First-principles data

amorphous In-Zn oxide (In:Zn = 5:1), O atom (bonded to 2 In and 2 Zn; 3.53 Å from the defect) at an O vacancy holding one H (charge +1; as H on metal; the missing O was bonded to 4 In; nearest metals In at 2.0 Å, In at 2.3 Å, In at 2.5 Å, In at 2.9 Å and Zn at 3.4 Å)
functional: LAK on r2SCAN geometries
remark: such values missed their lab check; a learned potential made the glass
¹⁷O quadrupolar coupling constant C_Q: 2.76 MHz

amorphous gallium-zinc oxide (1:5 Ga:Zn), O atom (bonded to 2 Ga and 1 Zn; 2.96 Å from the defect) at an O vacancy holding two H (charge +2; as one H on metal and a hydroxyl; the missing O was bonded to 2 Ga and 1 Zn; nearest metals Ga at 1.7 Å, Zn at 2.0 Å, Ga at 2.9 Å, Zn at 3.0 Å and Ga at 3.3 Å)
functional: HSE06 on r2SCAN geometries
remark: such values missed their lab check; a learned potential made the glass
¹⁷O quadrupolar coupling constant C_Q: 5.17 MHz

non-crystalline Ga2O3, O atom (bonded to 3 Ga; 3.64 Å from the defect) at interstitial H (charge +1; as a hydroxyl; nearest metals Ga at 2.4 Å, Ga at 2.4 Å, Ga at 2.8 Å, Ga at 3.0 Å and Ga at 3.3 Å)
functional: HSE06 on r2SCAN geometries
remark: such values missed their lab check; a learned potential made the glass
¹⁷O quadrupolar coupling constant C_Q: 6.93 MHz

amorphous gallium-zinc oxide (5:1 Ga:Zn), O atom (bonded to 3 Ga; 2.82 Å from the defect) at an O vacancy (charge 0; the missing O was bonded to 3 Ga; nearest metals Ga at 1.5 Å, Ga at 1.7 Å, Ga at 2.4 Å, Ga at 3.1 Å and Ga at 3.4 Å)
functional: DFT (r2SCAN)
remark: such values missed their lab check; a learned potential made the glass
¹⁷O quadrupolar coupling constant C_Q: 3.46 MHz
asymmetry parameter of the nuclear quadrupole interaction: 0.63

amorphous In-Zn oxide (In:Zn = 1:2), O atom (bonded to 1 In and 3 Zn; to 4 Zn without the defect; 2.81 Å from the defect) at an O vacancy holding one H (charge +1; as H on metal; the missing O was bonded to 2 In and 2 Zn; nearest metals Zn at 1.9 Å, In at 2.0 Å, Zn at 2.3 Å, In at 2.4 Å and Zn at 3.3 Å)
functional: HSE06 on r2SCAN geometries
remark: such values missed their lab check; a learned potential made the glass
¹⁷O quadrupolar coupling constant C_Q: -2.53 MHz

amorphous In-Ga oxide (In:Ga = 1:1), O atom (bonded to 1 In and 3 Ga; 3.90 Å from the defect) at interstitial H (charge +1; as a hydroxyl; nearest metals Ga at 2.4 Å, In at 2.6 Å, In at 2.6 Å, In at 2.7 Å and In at 2.9 Å)
functional: HSE06 on r2SCAN geometries
remark: such values missed their lab check; a learned potential made the glass
¹⁷O quadrupolar coupling constant C_Q: 3.56 MHz

a-InGaZnO4 cooled at a rate of 3 × 10¹² K/s, O atom (bonded to 2 In and 1 Ga; 2.79 Å from the defect) at an O vacancy (charge 0; the missing O was bonded to 2 In and 1 Ga; nearest metals In at 1.4 Å, In at 2.3 Å, Ga at 2.4 Å, In at 3.1 Å and Zn at 3.2 Å)
functional: HSE06 on r2SCAN geometries
remark: such values missed their lab check; a learned potential made the glass
¹⁷O quadrupolar coupling constant C_Q: 5.41 MHz

amorphous indium-gallium oxide (3:1 In:Ga), O atom (bonded to 3 In and 1 Ga; to 3 In without the defect; 3.35 Å from the defect) at interstitial H (charge -1; as a hydroxyl; nearest metals In at 2.6 Å, In at 2.6 Å, In at 2.9 Å, In at 3.2 Å and In at 3.5 Å)
functional: LAK on r2SCAN geometries
remark: such values missed their lab check; a learned potential made the glass; metals trap two of the electrons, and in HSE06 such forms are almost never as stable as charge +1
¹⁷O quadrupolar coupling constant C_Q: 3.66 MHz

amorphous indium gallium zinc oxide with an atomic ratio of In:Ga:Zn = 2:1:3, O atom (bonded to 2 In, 1 Ga and 1 Zn; to 1 In, 1 Ga and 1 Zn without the defect; 2.87 Å from the defect) at an O vacancy (charge +2; the missing O was bonded to 3 In and 1 Zn; nearest metals In at 2.3 Å, In at 2.3 Å, In at 2.4 Å, Zn at 2.8 Å and Zn at 3.3 Å)
functional: LAK on r2SCAN geometries
remark: such values missed their lab check; a learned potential made the glass
¹⁷O quadrupolar coupling constant C_Q: -3.24 MHz

non-crystalline In2O3, O atom (bonded to 4 In; 3.24 Å from the defect) at interstitial H (charge +1; as a hydroxyl; nearest metals In at 2.7 Å, In at 2.7 Å, In at 2.7 Å, In at 3.2 Å and In at 3.8 Å)
functional: HSE06 on r2SCAN geometries
remark: such values missed their lab check; a learned potential made the glass; the structure isn't a minimum in HSE06
¹⁷O quadrupolar coupling constant C_Q: 1.70 MHz

amorphous indium gallium zinc oxide with an atomic ratio of In:Ga:Zn = 4:1:1, O atom (bonded to 3 In and 1 Zn; 2.87 Å from the defect) at an O vacancy holding one H (charge -1; as H on metal; the missing O was bonded to 2 In, 1 Ga and 1 Zn; nearest metals Zn at 2.0 Å, In at 2.2 Å, In at 2.3 Å, Ga at 2.5 Å and Ga at 3.3 Å)
functional: DFT (r2SCAN)
remark: such values missed their lab check; a learned potential made the glass; it may ionize in a larger cell; metals trap two of the electrons, and in HSE06 such forms are almost never as stable as charge +1
¹⁷O quadrupolar coupling constant C_Q: 3.83 MHz
asymmetry parameter of the nuclear quadrupole interaction: 0.43

amorphous In-Ga-Zn oxide (In:Ga:Zn = 5:1:6), O atom (bonded to 1 Ga and 3 Zn at 1.90 to 2.04 Å), defect-free, quenched sample 5
functional: r2SCAN with semicore states
remark: such values missed their lab check; a learned potential made the glass
¹⁷O quadrupolar coupling constant C_Q: -2.51 MHz

amorphous indium gallium zinc oxide with an atomic ratio of In:Ga:Zn = 1:3:6, O atom (bonded to 2 Ga and 1 Zn; 2.88 Å from the defect) at an O vacancy holding one H (charge +1; as H on metal; the missing O was bonded to 1 Ga and 3 Zn; nearest metals Zn at 1.6 Å, Ga at 2.3 Å, Zn at 2.5 Å, Ga at 3.0 Å and Zn at 3.2 Å)
functional: LAK on r2SCAN geometries
remark: such values missed their lab check; a learned potential made the glass
¹⁷O quadrupolar coupling constant C_Q: 3.12 MHz

amorphous indium gallium zinc oxide with an atomic ratio of In:Ga:Zn = 2:3:1, O atom (neighbours Zn at 1.95 Å (which has 5 O), In at 2.10 Å (6 O), In at 2.22 Å (5 O), In at 2.35 Å (6 O); 2.48 Å from the defect) at interstitial H (charge -1; as H on metal; nearest metals In at 1.9 Å, In at 2.0 Å, Ga at 3.0 Å, Ga at 3.2 Å and In at 3.4 Å)
functional: DFT (r2SCAN)
remark: such values missed their lab check; a learned potential made the glass; the structure isn't a minimum in HSE06; usually not the lowest form at this charge
¹⁷O quadrupolar coupling constant C_Q: -1.42 MHz
asymmetry parameter of the nuclear quadrupole interaction: 0.21

amorphous indium gallium zinc oxide with an atomic ratio of In:Ga:Zn = 10:1:1, O atom (bonded to 3 In and 1 Zn; 3.78 Å from the defect) at interstitial H (charge -1; as H on metal; nearest metals In at 1.9 Å, In at 2.2 Å, Ga at 2.9 Å, Zn at 2.9 Å and In at 3.1 Å)
functional: DFT (r2SCAN)
remark: such values missed their lab check; a learned potential made the glass; usually not the lowest form at this charge
¹⁷O quadrupolar coupling constant C_Q: 2.75 MHz
asymmetry parameter of the nuclear quadrupole interaction: 0.35

amorphous In-Zn oxide (In:Zn = 2:1), O atom (bonded to 3 In and 1 Zn; 2.90 Å from the defect) at an O vacancy (charge 0; the missing O was bonded to 3 In; nearest metals In at 1.7 Å, In at 2.3 Å, In at 2.5 Å, In at 3.0 Å and In at 3.2 Å)
functional: DFT (r2SCAN)
remark: such values missed their lab check; a learned potential made the glass; the structure isn't a minimum in HSE06
¹⁷O quadrupolar coupling constant C_Q: 3.11 MHz
asymmetry parameter of the nuclear quadrupole interaction: 0.85

amorphous In-Ga oxide (In:Ga = 1:2), O atom (neighbours Ga at 1.82 Å (which has 4 O), Ga at 1.89 Å (5 O), Ga at 1.99 Å (5 O); 2.56 Å from the defect) at interstitial H (charge -1; as H on metal; nearest metals Ga at 1.5 Å, Ga at 2.5 Å, Ga at 3.0 Å, Ga at 3.1 Å and Ga at 3.3 Å)
functional: LAK on r2SCAN geometries
remark: such values missed their lab check; a learned potential made the glass; usually not the lowest form at this charge
¹⁷O quadrupolar coupling constant C_Q: 4.07 MHz
asymmetry parameter of the nuclear quadrupole interaction: 0.32

amorphous gallium-zinc oxide (1:2 Ga:Zn), O atom (bonded to 1 Ga and 3 Zn at 1.87 to 2.11 Å), sample 6, generated by quenching, no defect introduced
functional: r2SCAN with semicore states
remark: such values missed their lab check; a learned potential made the glass
¹⁷O quadrupolar coupling constant C_Q: 2.82 MHz

amorphous gallium-zinc oxide (2:1 Ga:Zn), O atom (bonded to 2 Ga and 1 Zn at 1.79 to 1.97 Å), sample 7, generated by quenching, no defect introduced
functional: r2SCAN with semicore states
remark: such values missed their lab check; a learned potential made the glass; the sign means little, as η is near 1
¹⁷O quadrupolar coupling constant C_Q: 5.19 MHz

amorphous indium gallium zinc oxide with an atomic ratio of In:Ga:Zn = 3:2:1, O atom (bonded to 1 In and 2 Ga; 2.90 Å from the defect) at interstitial H (charge -1; as H on metal; nearest metals In at 1.8 Å, Zn at 2.1 Å, Ga at 2.7 Å, Zn at 3.1 Å and Ga at 3.5 Å)
functional: LAK on r2SCAN geometries
remark: such values missed their lab check; a learned potential made the glass; usually not the lowest form at this charge
¹⁷O quadrupolar coupling constant C_Q: 4.50 MHz

amorphous indium gallium zinc oxide with an atomic ratio of In:Ga:Zn = 2:1:1, O atom (bonded to 3 In and 1 Zn; 2.92 Å from the defect) at an O vacancy holding one H (charge -1; as H on metal; the missing O was bonded to 1 In and 2 Ga; nearest metals Ga at 1.9 Å, Ga at 2.0 Å, In at 2.3 Å, In at 3.0 Å and Zn at 3.5 Å)
functional: DFT (r2SCAN)
remark: such values missed their lab check; a learned potential made the glass; it may ionize in a larger cell; metals trap two of the electrons, and in HSE06 such forms are almost never as stable as charge +1
¹⁷O quadrupolar coupling constant C_Q: 1.31 MHz
asymmetry parameter of the nuclear quadrupole interaction: 0.60

amorphous In-Ga oxide (In:Ga = 2:1), O atom (bonded to 3 In and 1 Ga; 2.64 Å from the defect) at an O vacancy holding two H (charge +2; as one H on metal and a hydroxyl; the missing O was bonded to 1 In and 2 Ga; nearest metals Ga at 2.0 Å, Ga at 2.1 Å, In at 2.4 Å, In at 3.0 Å and Ga at 3.7 Å)
functional: LAK on r2SCAN geometries
remark: such values missed their lab check; a learned potential made the glass; the sign means little, as η is near 1
¹⁷O quadrupolar coupling constant C_Q: 1.66 MHz

amorphous indium gallium zinc oxide with an atomic ratio of In:Ga:Zn = 1:1:2, O atom (bonded to 1 In, 1 Ga and 2 Zn; 3.28 Å from the defect) at an O vacancy with one H 2.1 Å away (charge -1; as H on metal; the missing O was bonded to 1 Ga and 3 Zn; the metals nearest to the vacant site are Ga at 1.5 Å, Zn at 1.7 Å, Zn at 1.8 Å, Zn at 2.0 Å and Zn at 3.3 Å)
functional: DFT (r2SCAN)
remark: such values missed their lab check; a learned potential made the glass; it may ionize in a larger cell; metals trap two of the electrons, and in HSE06 such forms are almost never as stable as charge +1
¹⁷O quadrupolar coupling constant C_Q: 2.64 MHz
asymmetry parameter of the nuclear quadrupole interaction: 0.25

amorphous indium gallium zinc oxide with an atomic ratio of In:Ga:Zn = 1:2:1, O atom (of a hydroxyl; neighbours In at 2.16 Å (which has 5 O), In at 2.24 Å (5 O), In at 2.65 Å (5 O); H at 0.974 Å; 0.97 Å from the defect) at an O vacancy holding two H (charge +2; as one H on metal and a hydroxyl; the missing O was bonded to 2 In, 1 Ga and 1 Zn; nearest metals Zn at 2.0 Å, In at 2.2 Å, In at 2.3 Å, Ga at 2.5 Å and In at 3.4 Å)
functional: DFT (r2SCAN)
remark: such values missed their lab check; a learned potential made the glass
¹⁷O quadrupolar coupling constant C_Q: -5.96 MHz
asymmetry parameter of the nuclear quadrupole interaction: 0.77

amorphous indium gallium zinc oxide with an atomic ratio of In:Ga:Zn = 5:1:3, O atom (bonded to 2 In and 2 Zn; 2.80 Å from the defect) at an O vacancy (charge +2; the missing O was bonded to 2 In and 2 Zn; nearest metals In at 2.1 Å, Zn at 2.4 Å, In at 2.6 Å, Zn at 2.8 Å and Zn at 2.8 Å)
functional: LAK on r2SCAN geometries
remark: such values missed their lab check; a learned potential made the glass; includes a lasting rearrangement of the glass
¹⁷O quadrupolar coupling constant C_Q: 2.07 MHz

amorphous indium gallium zinc oxide with an atomic ratio of In:Ga:Zn = 1:4:1, O atom (bonded to 1 In, 1 Ga and 2 Zn at 1.92 to 2.22 Å), sample 3, generated by quenching, no defect introduced
functional: r2SCAN with semicore states
remark: such values missed their lab check; a learned potential made the glass; the sign means little, as η is near 1
¹⁷O quadrupolar coupling constant C_Q: 1.97 MHz

amorphous In-Ga-Zn oxide (In:Ga:Zn = 3:1:1), O atom (bonded to 3 In; 2.86 Å from the defect) at interstitial H (charge -1; as H on metal; nearest metals Ga at 1.8 Å, In at 1.9 Å, Zn at 3.0 Å, In at 3.4 Å and In at 3.4 Å)
functional: HSE06 on r2SCAN geometries
remark: such values missed their lab check; a learned potential made the glass; usually not the lowest form at this charge
¹⁷O quadrupolar coupling constant C_Q: 5.22 MHz

amorphous indium-zinc oxide (1:3 In:Zn), O atom (bonded to 2 In and 2 Zn at 2.03 to 2.28 Å), sample 6, generated by quenching, no defect introduced
functional: LAK on r2SCAN geometries
remark: such values missed their lab check; a learned potential made the glass
¹⁷O quadrupolar coupling constant C_Q: 2.26 MHz

amorphous indium-zinc oxide (1:5 In:Zn), O atom (bonded to 1 In and 4 Zn; 3.24 Å from the defect) at interstitial H (charge +1; as a hydroxyl; nearest metals Zn at 2.3 Å, Zn at 2.4 Å, In at 2.5 Å, In at 2.7 Å and Zn at 2.9 Å)
functional: DFT (r2SCAN)
remark: such values missed their lab check; a learned potential made the glass; the sign means little, as η is near 1
¹⁷O quadrupolar coupling constant C_Q: -2.81 MHz
asymmetry parameter of the nuclear quadrupole interaction: 0.95

amorphous indium gallium zinc oxide with an atomic ratio of In:Ga:Zn = 2:1:2, O atom (bonded to 2 In and 2 Zn; 2.57 Å from the defect) at interstitial H (charge +1; as a hydroxyl; nearest metals Zn at 2.4 Å, In at 2.7 Å, In at 2.7 Å, In at 2.8 Å and Zn at 2.9 Å)
functional: DFT (r2SCAN)
remark: such values missed their lab check; a learned potential made the glass
¹⁷O quadrupolar coupling constant C_Q: -2.56 MHz
asymmetry parameter of the nuclear quadrupole interaction: 0.43

amorphous indium gallium zinc oxide with an atomic ratio of In:Ga:Zn = 4:2:3, O atom (bonded to 2 In and 1 Zn; to 1 In, 1 Ga and 1 Zn without the defect; 2.52 Å from the defect) at an O vacancy with one H 2.7 Å away (charge -1; as H on metal; the missing O was bonded to 1 In, 1 Ga and 1 Zn; the metals nearest to the vacant site are Zn at 1.8 Å, In at 1.8 Å, In at 2.8 Å, In at 2.9 Å and Ga at 3.1 Å)
functional: DFT (r2SCAN)
remark: such values missed their lab check; a learned potential made the glass; metals trap two of the electrons, and in HSE06 such forms are almost never as stable as charge +1
¹⁷O quadrupolar coupling constant C_Q: 1.79 MHz
asymmetry parameter of the nuclear quadrupole interaction: 0.21

amorphous In-Ga oxide (In:Ga = 1:5), O atom (bonded to 1 In and 2 Ga; 2.97 Å from the defect) at an O vacancy (charge +2; the missing O was bonded to 1 In and 2 Ga; nearest metals Ga at 2.2 Å, In at 2.3 Å, Ga at 2.7 Å, Ga at 2.9 Å and Ga at 3.3 Å)
functional: HSE06 on r2SCAN geometries
remark: such values missed their lab check; a learned potential made the glass
¹⁷O quadrupolar coupling constant C_Q: 3.93 MHz